| crystal | symmetry | case | functional | remark | min. optical phonon freq. at Γ (imag. as negative) [cm^-1] |
|---|---|---|---|---|---|
| joséite-B (Bi₄Te₂S) | - | - | DFT (LDA) | - | 30.34 |
| Co₂NiCu₄ | P1 | - | EAM (force field) | - | 149.1 |
| Ag2PbMo2O8 | R-3m | - | MACE-MPA-0 (machine-learned potential) | - | 22.08 |
| Ti₃SnO | Pm3̄m | - | SevenNet-0 (machine-learned potential) | - | 122.7 |
| Pb₅ZnSe₆ | C2/m | - | PET-OMat-S (machine-learned potential) | - | -72.83 |
| diphosphorus triselenide | P3̄m1 | - | vdW-DF3-opt2 | - | 58.81 |
| HfNb₆P₄ | P6̄m2 | - | MACE-MPA-0 (machine-learned potential) | - | 65.88 |
| CuPdCo₂O₄ | P2/m | - | SevenNet-l3i5 (machine-learned potential) | - | -46.91 |
| Sc₆Sn₂As | P6̄2m | - | PET-MAD-S 1.6 (machine-learned potential) | - | 86.75 |
| Ge2STe | R3m | -0.75% biaxial strain in the (0001) plane | MACE-MPA-0 (machine-learned potential) | doubtful: it relaxed to a cell whose proportions differ from the given one's by over 8% | 62.59 |
| PtAgRu₆ | P4/mmm | - | DFT (PBEsol) | - | 114.4 |
| NbNi₅Pd₃ | Imm2 | - | MACE-MPA-0 (machine-learned potential) | - | 114.1 |